Calculated properties

Task: estimate the transition-state theory on PBE0-D3(BJ) result for the gas-phase reaction Ti(C5Me5)(OMe)3 + H2 → Ti(C5Me5)H(OMe)2 + MeOH (remark: not checked against measurements).
Answer: log10(k′/s⁻¹), with k′ the pseudo-first-order rate constant at 100 Pa co-reactant and 200 °C -10.1, log10(k′/s⁻¹), with k′ the pseudo-first-order rate constant at 100 Pa co-reactant and 300 °C -7.7 and log10(k′/s⁻¹), with k′ the pseudo-first-order rate constant at 100 Pa co-reactant and 400 °C -6.0

Q: What does rev-vdW-DF2 give for the reaction Sc(Me-amd)2* + H* → Sc(Me-amd)* + HMe-amd* on Al/Sc-terminated Al3Sc(111) (HMe-amd: N,N'-dimethylacetamidine, Me-amd: N,N'-dimethylacetamidinate)?
A: The Sc-N bond length in the transition state (breaking bond) is 4.11 Å, the N-H bond length in the transition state (forming bond) is 1.31 Å, the TS imaginary mode frequency with a frozen slab (absolute value) is 1058 1/cm, the q_ads(TS), net Bader charge is -0.24 e and the ZPE correction to the forward barrier is -0.03 eV.

Task: estimate the rev-vdW-DF2 result for the reaction Al(Me-amd)(CH3)2* → Al(Me-amd)(CH3)* + CH3* on Rh(111) (Me-amd: N,N'-dimethylacetamidinate) (remark: this method missed its lab check).
Answer: forward barrier Ea,fwd, referenced to the adsorbed reactant 0.25 eV and ETS relative to the gas-phase reactant -2.24 eV

Task: estimate the r2SCAN meta-GGA result for the B-H pair (B_Si–H_i) in HfSiO4 (I41/amd, no. 141) (charge 0, C1 symmetry, atom: the defect's H, with 1 O and 1 Hf as neighbours).
Answer: O-H-Hf angle 53 degrees, H···A distance (A = nearest acceptor faced by O–H, here O) 2.18 Å, O···O separation in the O–H···O contact with the nearest acceptor that the bond faces 2.77 Å and ∠O–H···O (nearest acceptor faced by O–H) 117 degrees

Q: What does r2SCAN meta-GGA give for LiNbO3 (R3c, no. 161) (LiNbO3-type structure, in shear on (11-20) along [1-100], other stresses relaxed)?
A: The Cauchy shear stress τ under 1.4% shear deformation is 1.00 GPa, the Cauchy shear stress τ under 3.5% shear deformation is 2.48 GPa, the Cauchy shear stress τ under 7% shear deformation is 4.89 GPa, the Cauchy shear stress τ under 10.5% shear deformation is 7.01 GPa, the Cauchy shear stress τ under 14% shear deformation is 8.50 GPa and the Cauchy shear stress τ under 15.8% shear deformation is 8.97 GPa.

Task: estimate the r2SCAN meta-GGA result for the 96 O atoms in a-InGaZnO4 (low density, 4.75 g/cc) (defect-free, quenched sample 1) (remark: not checked against measurements; a learned potential made the glass).
Answer: site-to-site standard deviation of the initial-state oxygen 1s core-level shift 0.39 eV, minimum initial-state O 1s binding energy shift relative to the mean -0.77 eV and max. initial-state O 1s BE shift (vs. the mean of these O atoms) 1.22 eV

Task: estimate the ωB97M(2) with measured sublimation enthalpies and rev-vdW-DF2's formation energy of the solid result for the reaction of gaseous TiI4 with 4 SiH2Cl2(g) to give solid TiSi2, 2 SiI2(g) and 8 HCl(g) (remark: the same calculation in ωB97M-V missed its lab check).
Answer: ΔHr at 298 K 8.66 eV

Q: What does r2SCAN meta-GGA give for a Ga atom (bonded to 4 O; 3.72 Å from the defect) at an O vacancy (charge 0; the missing O was bonded to 3 In; nearest metals In at 1.8 Å, In at 2.0 Å, In at 2.0 Å, Ga at 3.2 Å and In at 3.6 Å) in amorphous In-Ga-O with In:Ga = 1:1 (remark: not checked against measurements; a learned potential made the glass; with the core hole its sign may differ)?
A: The Ga 1s BE shift (initial state only) vs. mean Ga BE of the defect-free film is -0.07 eV and the defect-induced initial-state shift in the Ga 1s binding energy of the same atom is 0.10 eV.